Computed values

a mean-field microkinetic model on RPBE//rev-vdW-DF2 (worse than guessing on published processes) gives Mo deposition on an Mo(111) substrate by thermal ALD with sequential exposures to MoF₆ and then SiH₄ (doses: 10 Pa for 2 s then 100 Pa for 10 s, with 5 s purges) (remark: this model missed its lab check; some by-products' volatility is assumed; saturation is unsure, as dense layers rebuild the surface; etching; that may be false, as this functional puts deposition too far uphill) a net growth per cycle (GPC) of Mo at 300 °C of -120 atoms/nm² and a net growth per cycle (GPC) of Mo at 400 °C of -410 atoms/nm².